When a surface O atom (bonded to H and Si, and to Y of the adsorbate; 0.1 Å above the adsorbate-free surface's top heavy atom) beside intact adsorbed YCp3 on (101) surface of α-cristobalite SiO2 with a single-silanol density of 4.9 nm⁻² (at a coverage of 0.61/nm²) is calculated with r2SCAN+rVV10, the d(O–H) is 0.97 angstrom, the d(O–Si) is 1.64 angstrom and the length of the O-Y bond to the adsorbed species is 2.48 angstrom.
When a surface O atom (bonded to H and 2 Hf, and to Hf of the adsorbate; donating an H bond to O; 0.5 Å below the adsorbate-free surface's top heavy atom) beside intact adsorbed Hf(MeCp)2Me(OMe) on hydroxylated (-111) face of monoclinic-phase HfO2 bearing 2.3 terminal and 2.3 bridging OH groups per square nanometer (at a coverage of 0.76/nm²) is calculated with r2SCAN+rVV10, the d(O–H) is 1.00 angstrom, the shortest O–Hf bond length is 2.20 angstrom, the maximum bond distance r_max(O–Hf) is 2.24 angstrom, the length of the O-Hf bond to the adsorbed species is 2.62 angstrom and the H···acceptor distance of the hydrogen bond donated to O is 1.66 angstrom.